First-principles data

Formula; Space group; Case; Theory; Formation energy [eV/atom]; observed
sodium lithium beryllium fluoride (NaLiBeF4); R-3; -; r2SCAN meta-GGA; -3.3; -
Sc2AlGe; Fm-3m; -; DFT (PBEsol); -0.5; -
rubidium titanium oxide (Rb2Ti2O5); C2/m; -; HSE06 hybrid DFT; -2.8; -
BaSeO3; R3m; -; r2SCAN meta-GGA; -2.0; BaSeO3 (P21/m): formation enthalpy = -1040.6 kJ/mol (single crystal, 298 K)
orthorhombic PdS2; -; -; r2SCAN meta-GGA; -0.3; formation enthalpy = -19.4 kcal/mol (298 K)
ScInSe2; R-3m; -; r2SCAN+rVV10; -1.4; -
Sr-Cd-In compound SrCd2In2; I4/mmm; -; DFT (PBEsol); -0.3; -
Li-Pt-Sn compound Li2PtSn; P4_2/mmc; treated as non-magnetic; r2SCAN meta-GGA; -0.7; -